DFT results

[PBE0-D3(BJ)/SMD//B3LYP-D4] the aqueous cleavage of the In-N bond of InCl2(H2O)-NH2 (a cluster model of InN) by acid hydrolysis with H3O⁺, 3 further explicit waters, etchant at 1 mol/L, hydrolysis (remark: this method missed its lab check; includes the metal's uptake of water; the metal may hold too few waters): Gibbs energy of the product complex relative to the separated reactants (25 °C) = -5.3 kJ/mol
[rev-vdW-DF2//r²SCAN+rVV10] S-deficient monolayer MoS2 lacking one in 16 of the top-layer S atoms, etch step COF2(g) → COF (near the surface, with no covalent bond to it) + F (on 3 Mo) (COF2 breaking its C-F bond), A_cell = 1.40 nm² (remark: not checked against measurements): adsorption energy before reaction (negative if bound) = -0.23 eV, reaction energy (from the separated reactants to the product) = 0.69 eV
[r2SCAN meta-GGA] ordered Hf0.5Zr0.5O2 [#2], W-for-Zr substitution, chemically ordered alloy (remark: this charge state isn't settled): distance from the W atom to its nearest neighbour, O (charge -4) = 2.10 Å, displacement of the W atom from the lattice site (charge -4) = 0.63 Å
[r2SCAN meta-GGA] Ni substituting for Sc at the coincidence interface of Al3Sc(111) with Ti(0001), one solute atom per 0.87 nm², matched at 1:4 surface cells, rotated by 0°, Ti strained by -1.6% and -1.6% (remark: this method missed its lab check; an idealized interface, with no sites tried inside the Ti; the conductor would break within itself first): Rice-Wang change in the work of separation per solute atom (negative if embrittling) (solute on the Al3Sc fracture surface) = 0.59 eV, change in the work of separation per area (solute on the Al3Sc fracture surface) = 0.11 J/m²
[rev-vdW-DF2//r²SCAN+rVV10] amorphous Si3N4 with 4.3 NH2 and 4.3 NH per nm², etch step (*N)2SiF2 + HF(g) → (*N)SiF3 + *NH (HF breaking the Si-N back bond, with a neighbouring group of the surface as the proton's relay; once the site has reacted with 1 HF), at the Si that starts bonded to F at 1.59, F at 1.60, N at 1.72 and N at 1.73 Å, whose 1.73 Å bond breaks, 1.16 nm² cell (remark: not checked against measurements; its edge-sharing tetrahedra may be unusually reactive; one patch of a glass that a learned potential made; one site of one small amorphous model; the surface is metastable, as it has a lower form): reaction energy (from the separated reactants to the product) = -1.17 eV
[TASK on r²SCAN+rVV10 geometries] MFM capacitor at V = 0 (film: Pca21 Hf0.5Zr0.5O2 (001), both electrodes: RuO2 (100) with O termination), 8 cation planes thick, ordered alloy, rutile RuO2 strained to fit the film, abrupt single-domain model, polarization counted from cubic fluorite, with 1/2 H added for each outermost cation at its top interface (remark: not checked against measurements; an electrode reconstructed; sensitive to spin): difference between the polarities in the two interfaces' mean electron barrier (polarized up minus down) = 0.39 eV
[r2SCAN meta-GGA] amorphous In-Zn-O with In:Zn = 1:5, 17 O atoms (those within 4 Å of the defect) at an O vacancy holding two H (charge 0; as two H on metals; the missing O was bonded to 2 In and 2 Zn; nearest metals Zn at 1.9 Å, In at 2.2 Å, In at 2.5 Å, Zn at 2.7 Å and Zn at 3.6 Å) (remark: not checked against measurements; a learned potential made the glass): mean initial-state O 1s binding-energy shift (relative to the same atoms without the defect) = 0.03 eV
[RPBE + harmonic transition-state theory on rescaled r²SCAN geometries and vibrations] Al3Ni2 [#164], I interstitial migration, in its stable configuration I displaces Al and occupies its site, along [001], where diffusion is fastest, I2 pressure of 1 bar, dilute limit assumed, compound formation neglected (remark: not checked against measurements; the lowest interstitial has a host atom off its site, which may take a high barrier to reach; in the undisturbed crystal it would dissolve less, bind to vacancies much more strongly and perhaps move faster; one saddle of the network is mostly a move of host atoms, with an assumed prefactor; reaching this path from the most stable site may cost more): log10 of the permeability in atoms/(m s) (100 °C) = -57.6, log10 of the permeability in atoms/(m s) (400 °C) = -24.1, log10 of the permeability in atoms/(m s) (800 °C) = -8.6